Bi$_{4}$GeTe$_{7}$ [No. 164], -2% biaxial strain in the (0001) plane
functional: r2SCAN+rVV10
lowest zone-centre optic mode frequency (negative when imaginary): 13.23 cm-1